DFT results

formula & space group & system & theory & average bond length from Sb to its 4 closest atoms [Å] \\
\hline
AlAs$_{2}$GaIn$_{2}$Sb$_{2}$ & P1 & 2/2 superlattice & PBE & 2.771 \\